Calculated properties

LAK run on LaO8ScTa2 in P2, No. 3 (remark: doubtful: it includes the strain energy of another functional's geometry) finished: ΔE_mix vs. P2/c LaTaO4 and P2/c ScTaO4 = 51.91 meV per atom